Simulation summary

MoNS (R$\bar{3}$m, no. 166), orbitals: Mo N S; r2SCAN+rVV10; S p contribution to the monolayer valence band maximum: 19 %; Mo s-projected share of the lowest unoccupied states of the isolated monolayer: 3 %; Mo-d weight at the CBM (freestanding layer): 82 %; N s-projected share of the lowest unoccupied states of the isolated monolayer: 0.00 %; N p-orbital character of the CBM in the freestanding monolayer: 3 %; S s-projected share of the lowest unoccupied states of the isolated monolayer: 0.00 %